Within DFT (PBEsol), the (100) facet of CuPbF4 (C2/m) (11.7-Å-thick slab) is found to have a surface energy σ of 0.25 J m⁻².
Within AM05, the (110) facet of L21 InMnNi2 (4.2-Å-thick slab) is found to have a net magnetic moment μ of 1.12 μB/atom.
The (110) facet of NbTi (P4/mmm) (12.1-Å-thick slab) was studied in vdW-DF-cx, where its WF equals 4.75 eV.
CrTa2 (I4/mmm) was studied in DFT (r2SCAN), where its D(E) averaged from about 0.4 eV below to about 0.4 eV above E_F equals 1.065 states/eV per atom.
Al2NiPtTi2 (P-6m2) was studied in DFT (PBEsol), where its D(E) averaged from about 0.4 eV below to about 0.4 eV above E_F equals 0.775 states/eV per atom.
Cd substituting for Al in MgAg6Al (P4/mmm) (1 in 4) was studied in r²SCAN+rVV10, where its substitution energy E_sub equals -0.06 eV.
Within DFT (PBEsol), monoclinic iron(III) niobate (P2/c) is found to have a maximum atom-resolved spin moment of 3.964 μB.
Within optPBE-vdW, a neutral O interstitial in Zr5Cu3 (P4/mmm) (32-atom cell) is found to have a D(E) averaged from about 0.4 eV below to about 0.4 eV above E_F of 0.856 states/eV per atom.